Relaxed structures from a DFT study of atomic F adsorbed on Si-terminated TaSi2(10-12) precovered with 3.9 Cl per nm²

They can include metastable forms and reference structures, such as a clean host or a free molecule. Learned potentials proposed many of the starting structures, and made any amorphous part.

A slab (Cl6FSi60Ta27), relaxed in rev-vdW-DF2 with the first 45 atoms held:
94
Lattice="14.3049 0 0 -4.6427 10.6756 0 0 0 22.5" pbc="T T F"
Si 10.787 1.638 6
Si 6.519 2.264 6.038
Si -0.298 5.197 6
Si 9.74 5.822 6.038
Si 2.923 8.755 6
Si -1.344 9.381 6.038
Si 13.721 0.529 6.488
Si 2.636 4.087 6.488
Si 5.857 7.646 6.488
Ta 8.317 0.564 6.88
Si 4.068 1.101 6.86
Ta 11.538 4.123 6.88
Si 7.289 4.66 6.86
Ta 0.454 7.681 6.88
Si 10.509 8.218 6.86
Ta 0.257 3.004 7.31
Ta 3.478 6.563 7.31
Ta 6.698 10.121 7.31
Ta 1.67 0.107 7.74
Ta 4.891 3.665 7.74
Ta 8.112 7.224 7.74
Si 9.069 3.049 7.759
Si -2.015 6.607 7.759
Si 1.205 10.166 7.759
Si 12.182 1.921 8.132
Si 1.098 5.48 8.132
Si 4.319 9.038 8.132
Si 6.761 2.045 8.581
Si 2.493 2.671 8.62
Si 9.981 5.604 8.581
Si 5.714 6.229 8.62
Si -1.103 9.162 8.581
Si 8.935 9.788 8.62
Si 9.695 0.936 9.069
Si -1.389 4.494 9.069
Si 1.831 8.053 9.069
Si 0.042 1.508 9.442
Si 3.263 5.067 9.442
Si 6.483 8.625 9.442
Ta 4.291 0.971 9.461
Ta 7.512 4.53 9.461
Ta 10.733 8.088 9.461
Ta 10.536 3.411 9.891
Ta -0.548 6.97 9.891
Ta 2.672 10.528 9.891
Ta 11.949 0.518 10.283
Si 5.054 3.45 10.315
Ta 0.869 4.086 10.285
Si 8.281 7.01 10.314
Ta 4.087 7.633 10.28
Si -2.81 10.564 10.316
Si 8.184 2.318 10.699
Si 11.408 5.877 10.698
Si 0.315 9.444 10.693
Si 12.775 3.085 11.145
Si 1.696 6.643 11.129
Si 4.908 10.199 11.148
Si 2.666 2.451 11.24
Si 5.888 6.012 11.24
Si 9.114 9.57 11.238
Si 5.672 1.36 11.736
Si 8.899 4.92 11.728
Si -2.179 8.476 11.738
Ta 0.259 1.425 11.982
Ta 3.472 4.985 11.98
Ta 6.701 8.544 11.986
Si 10.431 1.878 12.171
Si -0.659 5.422 12.176
Si 2.555 8.992 12.158
Ta 3.321 0.252 12.405
Ta 6.54 3.813 12.404
Ta 9.765 7.37 12.408
Ta 7.924 0.848 12.843
Ta 11.147 4.41 12.839
Ta 0.086 7.942 12.802
Si 12.187 0.265 12.93
Si 1.12 3.867 12.911
Si 4.29 7.38 12.926
Si 4.186 2.818 13.129
Si 7.412 6.373 13.127
Si -3.667 9.927 13.124
Si 8.836 3.139 13.478
Si -2.23 6.701 13.48
Si 0.972 10.237 13.477
Si 12.869 2.642 13.555
Si 4.971 9.732 13.554
Si 1.872 6.257 13.721
Cl 3.332 1.583 14.746
Cl 6.543 5.143 14.745
Cl 9.791 8.697 14.756
Cl 6.663 0.531 15.138
Cl 9.884 4.113 15.139
Cl -1.128 7.589 15.142
F 2.16 5.976 15.305

A slab (Cl6FSi60Ta27), relaxed in rev-vdW-DF2 with the first 45 atoms held:
94
Lattice="14.3049 0 0 -4.6427 10.6756 0 0 0 22.5" pbc="T T F"
Si 10.787 1.638 6
Si 6.519 2.264 6.038
Si -0.298 5.197 6
Si 9.74 5.822 6.038
Si 2.923 8.755 6
Si -1.344 9.381 6.038
Si 13.721 0.529 6.488
Si 2.636 4.087 6.488
Si 5.857 7.646 6.488
Ta 8.317 0.564 6.88
Si 4.068 1.101 6.86
Ta 11.538 4.123 6.88
Si 7.289 4.66 6.86
Ta 0.454 7.681 6.88
Si 10.509 8.218 6.86
Ta 0.257 3.004 7.31
Ta 3.478 6.563 7.31
Ta 6.698 10.121 7.31
Ta 1.67 0.107 7.74
Ta 4.891 3.665 7.74
Ta 8.112 7.224 7.74
Si 9.069 3.049 7.759
Si -2.015 6.607 7.759
Si 1.205 10.166 7.759
Si 12.182 1.921 8.132
Si 1.098 5.48 8.132
Si 4.319 9.038 8.132
Si 6.761 2.045 8.581
Si 2.493 2.671 8.62
Si 9.981 5.604 8.581
Si 5.714 6.229 8.62
Si -1.103 9.162 8.581
Si 8.935 9.788 8.62
Si 9.695 0.936 9.069
Si -1.389 4.494 9.069
Si 1.831 8.053 9.069
Si 0.042 1.508 9.442
Si 3.263 5.067 9.442
Si 6.483 8.625 9.442
Ta 4.291 0.971 9.461
Ta 7.512 4.53 9.461
Ta 10.733 8.088 9.461
Ta 10.536 3.411 9.891
Ta -0.548 6.97 9.891
Ta 2.672 10.528 9.891
Ta 11.955 0.523 10.282
Si 5.047 3.436 10.304
Ta 0.865 4.071 10.284
Si 8.272 7.007 10.321
Ta 4.09 7.646 10.287
Si -2.811 10.572 10.308
Si 8.177 2.326 10.693
Si 11.398 5.881 10.696
Si 0.325 9.434 10.704
Si 12.781 3.077 11.133
Si 1.699 6.629 11.143
Si 4.91 10.203 11.133
Si 2.704 2.475 11.237
Si 5.882 6.008 11.242
Si 9.107 9.571 11.261
Si 5.665 1.388 11.728
Si -2.197 8.475 11.741
Si 8.884 4.912 11.757
Ta 0.265 1.425 11.998
Ta 3.497 4.949 12.012
Ta 6.687 8.545 11.984
Si 10.403 1.866 12.173
Si -0.655 5.434 12.163
Si 2.532 9 12.205
Ta 3.322 0.263 12.374
Ta 6.514 3.805 12.399
Ta 9.759 7.362 12.415
Ta 7.934 0.831 12.805
Ta 11.164 4.381 12.805
Ta 0.061 7.973 12.848
Si 12.185 0.331 12.906
Si 1.11 3.844 12.929
Si 4.341 7.455 12.907
Si 7.393 6.37 13.13
Si -3.654 9.934 13.142
Si 4.089 2.677 13.254
Si 8.829 3.123 13.489
Si 1.835 6.261 13.545
Si -2.247 6.671 13.479
Si 0.925 10.32 13.524
Si 12.993 2.754 13.73
Si 5.171 9.902 13.723
Cl 6.532 5.142 14.743
Cl 9.756 8.694 14.739
Cl 6.757 0.499 15.15
Cl 9.943 4.017 15.136
Cl -1.197 7.639 15.138
F -1.029 2.45 15.307
Cl 5.515 9.499 15.772

A slab (Cl6FSi60Ta27), relaxed in rev-vdW-DF2 with the first 45 atoms held:
94
Lattice="14.3049 0 0 -4.6427 10.6756 0 0 0 22.5" pbc="T T F"
Si 10.787 1.638 6
Si 6.519 2.264 6.038
Si -0.298 5.197 6
Si 9.74 5.822 6.038
Si 2.923 8.755 6
Si -1.344 9.381 6.038
Si 13.721 0.529 6.488
Si 2.636 4.087 6.488
Si 5.857 7.646 6.488
Ta 8.317 0.564 6.88
Si 4.068 1.101 6.86
Ta 11.538 4.123 6.88
Si 7.289 4.66 6.86
Ta 0.454 7.681 6.88
Si 10.509 8.218 6.86
Ta 0.257 3.004 7.31
Ta 3.478 6.563 7.31
Ta 6.698 10.121 7.31
Ta 1.67 0.107 7.74
Ta 4.891 3.665 7.74
Ta 8.112 7.224 7.74
Si 9.069 3.049 7.759
Si -2.015 6.607 7.759
Si 1.205 10.166 7.759
Si 12.182 1.921 8.132
Si 1.098 5.48 8.132
Si 4.319 9.038 8.132
Si 6.761 2.045 8.581
Si 2.493 2.671 8.62
Si 9.981 5.604 8.581
Si 5.714 6.229 8.62
Si -1.103 9.162 8.581
Si 8.935 9.788 8.62
Si 9.695 0.936 9.069
Si -1.389 4.494 9.069
Si 1.831 8.053 9.069
Si 0.042 1.508 9.442
Si 3.263 5.067 9.442
Si 6.483 8.625 9.442
Ta 4.291 0.971 9.461
Ta 7.512 4.53 9.461
Ta 10.733 8.088 9.461
Ta 10.536 3.411 9.891
Ta -0.548 6.97 9.891
Ta 2.672 10.528 9.891
Ta 11.95 0.515 10.281
Si 5.052 3.446 10.318
Ta 0.864 4.077 10.285
Si 8.276 7.008 10.316
Ta 4.088 7.643 10.284
Si -2.804 10.57 10.315
Si 8.178 2.328 10.696
Si 11.403 5.877 10.7
Si 0.325 9.435 10.696
Si 4.916 10.203 11.131
Si 2.673 2.454 11.237
Si 12.77 3.08 11.151
Si 5.887 6.01 11.243
Si 1.688 6.646 11.151
Si 9.109 9.572 11.245
Si 5.682 1.356 11.744
Si 8.893 4.919 11.74
Si -2.189 8.475 11.72
Ta 0.261 1.427 11.987
Ta 3.476 4.987 11.985
Ta 6.693 8.545 11.98
Si 10.417 1.875 12.16
Si -0.658 5.439 12.166
Si 2.546 8.979 12.167
Ta 3.322 0.251 12.412
Ta 6.54 3.811 12.407
Ta 9.764 7.37 12.405
Ta 7.947 0.824 12.803
Ta 0.059 7.967 12.821
Si 12.15 0.259 12.93
Si 1.101 3.815 12.932
Ta 11.148 4.41 12.851
Si 4.332 7.423 12.91
Si 4.193 2.813 13.126
Si 7.405 6.38 13.134
Si -3.664 9.932 13.13
Si 8.834 3.119 13.477
Si -2.246 6.707 13.473
Si 0.982 10.251 13.496
Si 12.826 2.606 13.557
Si 1.736 6.17 13.568
Si 5.075 9.783 13.721
Cl 6.551 5.145 14.747
F -1.375 7.511 14.704
Cl 3.346 1.587 14.756
Cl 9.823 8.686 14.759
Cl 6.744 0.476 15.139
Cl 9.88 4.08 15.142
Cl 5.439 9.415 15.779

A slab (Cl6Si60Ta27), relaxed in rev-vdW-DF2 with the first 45 atoms held:
93
Lattice="14.3049 0 0 -4.6427 10.6756 0 0 0 22.5" pbc="T T F"
Si 10.787 1.638 6
Si 6.519 2.264 6.038
Si -0.298 5.197 6
Si 9.74 5.822 6.038
Si 2.923 8.755 6
Si -1.344 9.381 6.038
Si 13.721 0.529 6.488
Si 2.636 4.087 6.488
Si 5.857 7.646 6.488
Ta 8.317 0.564 6.88
Si 4.068 1.101 6.86
Ta 11.538 4.123 6.88
Si 7.289 4.66 6.86
Ta 0.454 7.681 6.88
Si 10.509 8.218 6.86
Ta 0.257 3.004 7.31
Ta 3.478 6.563 7.31
Ta 6.698 10.121 7.31
Ta 1.67 0.107 7.74
Ta 4.891 3.665 7.74
Ta 8.112 7.224 7.74
Si 9.069 3.049 7.759
Si -2.015 6.607 7.759
Si 1.205 10.166 7.759
Si 12.182 1.921 8.132
Si 1.098 5.48 8.132
Si 4.319 9.038 8.132
Si 6.761 2.045 8.581
Si 2.493 2.671 8.62
Si 9.981 5.604 8.581
Si 5.714 6.229 8.62
Si -1.103 9.162 8.581
Si 8.935 9.788 8.62
Si 9.695 0.936 9.069
Si -1.389 4.494 9.069
Si 1.831 8.053 9.069
Si 0.042 1.508 9.442
Si 3.263 5.067 9.442
Si 6.483 8.625 9.442
Ta 4.291 0.971 9.461
Ta 7.512 4.53 9.461
Ta 10.733 8.088 9.461
Ta 10.536 3.411 9.891
Ta -0.548 6.97 9.891
Ta 2.672 10.528 9.891
Ta 11.948 0.518 10.284
Si 5.056 3.449 10.312
Ta 0.864 4.077 10.284
Si 8.277 7.008 10.312
Ta 4.085 7.636 10.284
Si -2.807 10.567 10.312
Si 8.184 2.321 10.698
Si 11.406 5.879 10.698
Si 0.321 9.438 10.698
Si 2.67 2.453 11.233
Si 12.773 3.085 11.15
Si 5.89 6.011 11.234
Si 1.689 6.643 11.15
Si 9.111 9.57 11.234
Si 4.909 10.202 11.151
Si 5.678 1.363 11.729
Si 8.899 4.922 11.729
Si -2.185 8.48 11.729
Ta 0.261 1.428 11.979
Ta 3.482 4.987 11.98
Ta 6.702 8.545 11.979
Si 10.424 1.878 12.161
Si -0.659 5.437 12.162
Si 2.561 8.995 12.161
Ta 3.319 0.256 12.401
Ta 6.541 3.814 12.401
Ta 9.761 7.373 12.401
Ta 7.927 0.848 12.839
Ta 11.148 4.407 12.839
Ta 0.064 7.966 12.839
Si 12.177 0.244 12.936
Si 1.093 3.805 12.936
Si 4.315 7.361 12.937
Si 4.189 2.817 13.125
Si 7.41 6.375 13.125
Si -3.675 9.934 13.125
Si 8.836 3.139 13.475
Si -2.249 6.699 13.475
Si 0.972 10.258 13.475
Si 12.802 2.574 13.555
Si 1.72 6.134 13.556
Si 4.939 9.691 13.556
Cl 3.326 1.58 14.748
Cl 6.549 5.138 14.748
Cl 9.768 8.698 14.748
Cl 6.663 0.546 15.142
Cl 9.883 4.104 15.141
Cl -1.201 7.663 15.142
